Computed values

Calculations on a two-dimensional crystal of Ta₃Te₂S₄ with LDA (remark: doubtful: it includes the strain energy of another functional's geometry) yield a mixing energy relative to isostructural TaS₂ and TaTe₂ sheets of 8.94 meV/atom. Calculations on a two-dimensional crystal of Ta₄Te₅S₃ with r2SCAN (remark: doubtful: it includes the strain energy of another functional's geometry) yield a mixing energy relative to isostructural TaS₂ and TaTe₂ sheets of -16.50 meV/atom.